Simulation summary

At the HSE06 level, Ba2YInO5 in Ima2, No. 46 shows a calculated energy gap of 3.37 eV.

At the DD-RSH-CAM with spin-orbit coupling level, MgZnO2 in I41/amd shows a calculated energy gap of 5.33 eV. As measured, Mg0.5Zn0.5O (alloy) has a band gap of 4.5 eV (film, metastable solid solution).

According to HSE06, BaO3 in Aea2 has a calculated energy gap of 4.49 eV.

According to r2SCAN, Sc2FeCo5B2 in P4/mbm, No. 127 has a calculated energy gap of 0.00 eV.

At the HSE06 level, TaSi4N7 in P6_3mc, No. 186 shows a calculated energy gap of 2.97 eV.

At the HSE06 level, Cd2AlTaO6 in R-3, No. 148 shows a calculated energy gap of 3.96 eV.

According to G0W0 with spin-orbit coupling, β-Ba2TiO4 has a calculated energy gap of 6.41 eV.

According to HSE06, Ba5(AsO4)3F in P6_3/m, No. 176 has a calculated energy gap of 6.16 eV.

According to DD-r²SCANH with spin-orbit coupling, Sr5Ca2Mg4O5N4 in R3m, No. 160 has a calculated energy gap of 3.92 eV.

According to r²SCAN+rVV10, Li2Si4O9 in Pmc21 has a calculated energy gap of 5.95 eV.

At the GW (G0W0@r²SCAN) level, Ru4SeS7 in R3 (start: r²SCAN) shows a calculated energy gap of 1.00 eV.

At the DD-r²SCANH with spin-orbit coupling level, TlGa2(BO3)3 in P-62c, No. 190 shows a calculated energy gap of 4.93 eV.

According to HSEsol, Ag15MgCd8AlGe7Se32 in P1, No. 1 has a calculated energy gap of 0.90 eV.

According to HSE06, Cs2RbYH5F in I4mm, No. 107 has a calculated energy gap of 3.76 eV.

According to HSE06, HgCd2ZnO4 in P3m1, No. 156 has a calculated energy gap of 0.78 eV.

According to HSE06, Ba2Sr2Zr3O8Se2 in I4/mmm, No. 139 has a calculated energy gap of 2.83 eV.

At the r2SCAN level, rock-salt ThP shows a calculated energy gap of 0.00 eV. As measured, it has a band gap of 0 eV (rocksalt, metallic, no gap).

At the r2SCAN level, Ta5CN4 in R-3m, No. 166 shows a calculated energy gap of 0.00 eV.

According to r²SCAN+rVV10, Ti3Pt4Sb4 in I-42m, No. 121 has a calculated energy gap of 0.91 eV.

At the G0W0 with spin-orbit coupling level, SnSe5 in C2/m, No. 12 shows a calculated energy gap of 0.80 eV.

At the HSE06 level, LaAlTeO6 in P-31c, No. 163 shows a calculated energy gap of 5.63 eV.

At the HSE06 level, Ca3InAs3 in Pnma, No. 62 shows a calculated energy gap of 1.36 eV.

According to r²SCAN+rVV10, MgCdIn4Se4S4 in F-43m, No. 216 has a calculated energy gap of 1.52 eV.

According to HSE06, V3Si2O8 in P2_1/c, No. 14 has a calculated energy gap of 1.71 eV.